hexagonal diamond tin
functional: PBE
Fermi-level density of states: 0.032 states/eV per atom

FePdAgIn in F-43m
functional: PBEsol
Fermi-level density of states: 0.679 states/eV per atom
Fermi-surface average of v_F: 4.076 10⁵ m/s
spin polarization around the Fermi energy: -52.60 %
largest single-site spin moment (m_max): 3.074 Bohr magnetons

hexagonal vanadium nitride (VN) in P63mc
functional: optB88-vdW
Fermi-level density of states: 0.497 states/eV per atom
Fermi-surface average of v_F: 2.166 10⁵ m/s

cubic Zn2Ta in Fd-3m, -0.5% uniaxial strain along [111]
functional: LDA (VWN)
Fermi-level density of states: 0.387 states/eV per atom

platinum (Pt)
functional: revPBE
Fermi-level density of states: 2.027 states/eV per atom
Fermi-surface average of v_F: 4.040 10⁵ m/s

orthorhombic VTiPb2Se6 in Pmm2
functional: PBE
Fermi-level density of states: 0.176 states/eV per atom
spin polarization around the Fermi energy: 64.01 %
largest single-site spin moment (m_max): 1.127 Bohr magnetons

orthorhombic NbTa2Si6 in C222
functional: r2SCAN
Fermi-level density of states: 0.332 states/eV per atom

WC-type niobium nitride
functional: r2SCAN+rVV10
Fermi-level density of states: 0.084 states/eV per atom

orthorhombic TiSiTe2 in Pmm2, at 4.5 GPa
functional: LDA
Fermi-level density of states: 0.539 states/eV per atom

TiNi in P4/nmm, +3% biaxial strain in the (001) plane, other dimensions held
functional: LDA
Fermi-level density of states: 1.341 states/eV per atom
Fermi-surface average of v_F: 2.001 10⁵ m/s
energy difference ΔE with respect to the unstrained lattice: 25.86 meV per atom
mean biaxial stress (tension positive): 9.976 GPa

A15 Mo3Ge
functional: LDA
Fermi-level density of states: 0.404 states/eV per atom

hexagonal PtMn3 in P63/mmc, +1.5% uniaxial strain along [1-100]
functional: r2SCAN
remark: doubtful
Fermi-level density of states: 0.441 states/eV per atom